Computed values

Ta3C (space group Pmmn) was studied in r2SCAN, where its formation energy from the elements equals -0.4 eV/atom.